TaFeP (Pnma) | DFT-PBE | lattice constant a 6.116 Å | lattice constant b 3.590 Å | lattice constant c 6.939 Å
ScCu2GaO4 (P-3m1) | DFT (r2SCAN) | electron effective mass 0.49 electron masses
Sr2TiNbO6 (P4/mmm), shear strain of +1.5% between the [110] and [001] directions | SCAN | density of states within about 0.2 eV of the Fermi level 0.214 states/eV per atom
ordered Hf0.5Zr0.5F4 (P2) | PBE+D3(BJ) | formation energy -3.65 eV per atom
Co2SnO4 (Imma), constrained to the Co2RuO4 lattice | DFT-PBE (remark: doubtful) | magnetic moment 0.83 μB per atom
YLuO3 (P3m1), (0001) biaxial strain, ε = +1.5% | DFT-PBE | electron effective mass 0.43 electron masses
Ga2AlNAs2 (I-4m2) | DFT-PBEsol | bulk modulus 91 GPa
Mn2AlGa2 (Cmmm) | DFT-PBEsol | density of states within about 0.2 eV of the Fermi level 0.623 states/eV per atom | spin polarisation near the Fermi level -28.11 % | largest spin moment on one atom 2.481 μB